formula  symmetry  theory  length of lattice vector a [Å]  c lattice constant [Å]
InGa2P3  P-4m2  DFT-r2SCAN  3.951  16.91